Calculated properties

Calculations on the reaction Ru(CH2CHCHCH2)(PhEt)(g) + 5 H2(g) → Ru(s) + PhEt(g) + 4 CH4(g) (PhEt: ethylbenzene) with CCSD(T) with measured sublimation enthalpies yield a ΔH(298 K) of reaction of -4.85 eV.
With CCSD(T) with measured sublimation enthalpies, we obtain for the reaction Ir(cod)Cp(g) + 26 H2O(g) → Ir(s) + 13 CO2(g) + 69/2 H2(g) (cod: 1,5-cyclooctadiene) a ΔH(298 K) of reaction of 10.90 eV.
With ωB97M(2) with measured sublimation enthalpies and rev-vdW-DF2's formation energy of the solid, we obtain for the reaction 1/2 [Cu(iPr-amd)]2(g) + 25/6 [AlH(CH3)2]2(g) → CuAl2(s) + 1/3 Al(iPr-amd)(CH3)2(g) + 2/3 AlH2(iPr-amd)(g) + 16/3 Al(CH3)3(g) + 7/2 H2(g) (iPr-amd: N,N'-diisopropylacetamidinate) (remark: the same calculation in ωB97M-V missed its lab check) a ΔH(298 K) of reaction of 1.03 eV.
With ωB97M-V with measured sublimation enthalpies, we obtain for the reaction Mo(PhEt)2(g) + 16 O2(g) → Mo(s) + 16 CO2(g) + 10 H2(g) (PhEt: ethylbenzene) (remark: this method missed its lab check) a ΔH(298 K) of reaction of -65.93 eV.
Calculations on the reaction Rh(MeCp)(chd)(g) + 12 NH3(g) → Rh(s) + 12 HCN(g) + 39/2 H2(g) (chd: 1,3-cyclohexadiene) with CCSD(T) with measured sublimation enthalpies yield a ΔH(298 K) of reaction of 19.97 eV.
Calculations on the reaction Ni(acac)2(g) + 2 SiH2I2(g) → NiSi2(s) + 3 C2H2(g) + 4 CO(g) + 4 H2(g) + 4 HI(g) (acac: acetylacetonate) with CCSD(T) with measured sublimation enthalpies and rev-vdW-DF2's formation energy of the solid yield a ΔH(298 K) of reaction of 11.18 eV.
Calculations on the reaction Ti(C6H6)2(g) + 2 SiH3CH3(g) → TiSi2(s) + 7/3 C6H6(g) + 5 H2(g) with ωB97M(2) with measured sublimation enthalpies and rev-vdW-DF2's formation energy of the solid (remark: the same calculation in ωB97M-V missed its lab check) yield a ΔH(298 K) of reaction of -0.54 eV.
Calculations on the reaction Ta(CH3O)5(g) + 3 Al(CH3)3(g) → Al3Ta(s) + 3/2 CH3OH(g) + 7/2 CO(g) + 9 CH4(g) with ωB97M(2) with measured sublimation enthalpies and rev-vdW-DF2's formation energy of the solid (remark: the same calculation in ωB97M-V missed its lab check) yield a ΔH(298 K) of reaction of 1.06 eV.